{"compound": "inverse spinel Ga₂MgO₄", "space_group": "Imma", "system": "oxygen vacancy, 8i site at (0.24, 0.25, 0.0), under the growth conditions most favorable for the defect", "method": "r²SCAN with HSE06 band edges", "remark": "further charges may be stable", "ΔHf (EF = E_VBM + Eg/2) [eV]": 0.56}
{"compound": "monoclinic ordered AgGaSe₀.₅S₁.₅", "space_group": "C2", "system": "fluorine dopant on a sulfur site, 4c site at fractional coordinates (0.25, 0.23, 0.29), growth optimized for forming this defect", "method": "r²SCAN with HSE06 band edges", "ΔHf (EF = E_VBM + Eg/2) [eV]": 1.13}